DFT results

Crystal, Case, Theory, Remark, Result
SiFI adsorbed on Ni-terminated δ-Ni2Si(100) (axes b < a < c), -, rev-vdW-DF2, an adsorbate has partly split, shortest bond from adsorbate Si to surface Ni 2.17 Å; shortest bond from adsorbate Si to surface Si 2.88 Å; shortest bond from adsorbate I to surface Ni 2.59 Å; F-Si bond length within the adsorbate 1.61 Å; Si-I bond length within the adsorbate 2.99 Å
"SiH2(NMe2)2 adsorbed on bare NiSi(010), in the setting Pnma, whose b is the shortest axis", molecularly adsorbed at 0.89 per nm², rev-vdW-DF2, "may include a relaxation of the slab itself; the thin slab distorts; the surface is metastable, as it has a lower form", shortest bond from adsorbate Si to surface Ni 2.24 Å